When Sc₄InN₅ in R-3m is calculated with SevenNet-0 (machine-learned potential), the bulk modulus is 175 GPa.
When Nb₂Mo₂Se₅Te₃ in Pm is calculated with DFT (LDA), the density of states within about 0.4 eV of the Fermi level is 0.436 states/eV per atom.